First-principles data

Within r²SCAN, tetragonal Al3Ni2Cr (space group P4/mmm) (+1% (001) biaxial strain) (remark: not the ground state) is found to have a net magnetic moment of 0.00 μB per atom.
rhombohedral Ni2CoSi4 (space group R-3m) was studied in MACE-MPA-0 (machine-learned potential), where its volume equals 13.0 Å³ per atom.
Within LDA, tetragonal NiMnCeGe2 (space group I-4m2) is found to have a net magnetic moment of 0.66 μB per atom.
Within r²SCAN, Pb3MgTeSSe2 (space group C2/m) is found to have a calculated band gap of 0.90 eV.
Within rev-vdW-DF2, beta-SnSe (space group Cmcm) (+2% uniaxial strain along [001]) is found to have an energy relative to the unstrained cell of 1.735 meV/atom and a uniaxial stress, positive in tension of 1.055 GPa.
tetragonal PtCo4Ti5 (space group P4/mmm) was studied in SevenNet-l3i5 (machine-learned potential), where its volume equals 13.7 Å³ per atom.
Within PBEsol, tetragonal Ru5NbSi4 (space group P4/mmm) is found to have a density of states within about 0.2 eV of the Fermi level of 0.389 states/eV per atom.
trigonal ordered Mg0.25Cd0.5Hg0.25Te (space group P3m1) (P3m1 ordering, 10% unlike pairs) was studied in LDA, where its energy relative to the P3m1 order with 20% unlike pairs equals -0.835 meV/atom.